Compound; Space group; System; Theory; Remark; Result
Ir-Co-Ag compound IrCo₂Ag; R3̄m; -; r²SCAN; -; "density of states within about 0.4 eV of the Fermi level 0.870 states/eV per atom; spin polarisation near the Fermi level -42.78 %; largest spin moment on one atom 2.006 μB"
CuAgIrBr₆ (copper silver iridium bromide); R3; -; r2SCAN+D3(BJ); -; "density of states within about 0.4 eV of the Fermi level 0.625 states/eV per atom; spin polarisation near the Fermi level -40.41 %; largest spin moment on one atom 0.387 μB; energy of mixing from Ag2IrBr6 and Cu2IrBr6 in the R-3 structure -0.100 meV/atom"
Pt-Ni-Ga compound Pt₂Ni₅Ga₂; C2/m; (110)-oriented surface, 13.5 Å thick film; r²SCAN; -; work function 4.94 eV
Sr-Ag-In compound SrAgIn; P31m; point defect Li_{Ag} (next to 3 In and 6 Sr), substitution level 1/9; r²SCAN; -; "lattice constant a 7.919 Å; lattice constant c 4.534 Å; mean distance from the doped site to its 9 nearest neighbours 3.256 Å; change in volume per atom 0.773 %"
Rh-Ni compound RhNi₃; Pmmn; -; r2SCAN+rVV10; -; magnetic moment 0.87 μB/atom
Zr₃Pt₄Sb₄ (zirconium platinum antimonide); I4̄2m; -; GGA-PBEsol; -; "computed widest gap near the Fermi level 0.990 eV; computed gap between filled and empty levels 0.990 eV"
Fe₂CaSiP; I4mm; point defect V_{Si}[0], 25 atoms per supercell, pure elements as reference; MS1; doubtful: it includes the strain energy of another functional's geometry; formation energy 1.19 eV
Hf2B3C; Imm2; -; RPA@r2SCAN; -; formation energy -0.64 eV/atom
B-V₂O₅; -; point defect N_{O} (site 1 of 3), 10% N-doped; PBEsol+SOC; -; "net spin moment of the cell 1 μB; largest spin moment on one atom 0.557 μB; largest orbital moment on one atom, in size 0.001 μB"
Na₂CdSnS₄ (sodium cadmium tin sulfide); I4̄; (100)-oriented surface, 16.1 Å thick film; GGA-PBEsol; -; "mean distance to the nearest neighbour 2.491 Å; distance between the film's outermost nuclei 15.59 Å; shortest distance between two atoms 2.339 Å"
Fe-Pd-Ni compound FePdNi₃; P1̄; (100)-oriented surface, 8.2 Å thick film; HSE06; -; computed band gap 0.00 eV
Sc2Se; P63/mmc; (10-11) surface, 8.9 Å film; r²SCAN; -; work function 3.35 eV
beta-Ge3N4; P63/m; Mn substituting for Ge, 1 in 18; GGA-PBEsol; -; computed gap between filled and empty levels 0.025 eV
Hf₂TiN (hafnium titanium nitride); Immm; (100)-oriented surface, 11.3 Å thick film; HSE12s; doubtful: it includes the strain energy of another functional's geometry; surface energy 2.65 J/m2
NbV₇B₈ (niobium vanadium boride); C2; -; r²SCAN; -; "mean distance from V to its 7 nearest neighbours 2.270 Å; mean distance from Nb to its 7 nearest neighbours 2.316 Å"
Ta-Nb-Mo compound Ta₄Nb₂Mo; Cmmm; -; r²SCAN; -; volume 18.1 Å³/atom